Computed values

Q: What does r²SCAN+rVV10 give for H substituting for O in corundum-type V2O3 (R-3c) (1 in 24)?
A: The density of states within about 0.4 eV of the Fermi level is 0.430 states/eV per atom, the spin polarisation near the Fermi level is 98.97 %, the net spin moment of the cell is 33 μB and the largest spin moment on one atom is 1.759 μB.

Task: estimate the r²SCAN+rVV10 result for SrNi₂Zn₃ (P6/mmm, hexagonal).
Answer: density of states within about 0.4 eV of the Fermi level 0.483 states/eV per atom

Task: estimate the MS0 result for an Au dopant on an In site (4-fold site) in MgLa₂Zn₄In₃ (C222, orthorhombic) (1 in 9).
Answer: density of states within about 0.4 eV of the Fermi level 0.437 states/eV per atom

Q: What does HSE give for Zr₂Ta₂WC₅ (Cm, monoclinic)?
A: The density of states within about 0.4 eV of the Fermi level is 0.238 states/eV per atom.